DFT results

1. amorphous Si3N4 film surface with NH2 and NH site densities of 4.3 and 4.3 nm⁻², respectively, HfCl4 adsorbed on a full inhibitor layer of butyltrihydroxysilane (bound by Si(nBu)(OH)3 + NH2* → SiC4H11O3* + NH3; 3.4 per nm²), less one molecule per cell,, lateral cell area: 1.16 nm²: r²SCAN+rVV10 (remark: one patch of a glass that a learned potential made; the reference layer relaxed to a lower form; the slab has a lower form) shortest distance from the molecule's Cl to an inhibitor's H 2.21 Å, shortest distance from the molecule's Hf to an inhibitor's O 2.30 Å, shortest distance from the molecule's Hf to the surface's N 2.36 Å, height of the precursor's Hf above the undisturbed layer's top heavy atom -3.8 Å, net Bader charge of the adsorbed molecule -0.10 e
2. pristine TiN(100), HfCl4 adsorbed on a full inhibitor layer of acetic acid (bound by AcOH → C2H3O2* + ½ H2; 5.6 per nm²), lateral cell area: 1.78 nm²: r²SCAN+rVV10 shortest distance from the molecule's Cl to an inhibitor's H 2.74 Å, height of the precursor's Hf above the undisturbed layer's top heavy atom 2.3 Å, net Bader charge of the adsorbed molecule 0.01 e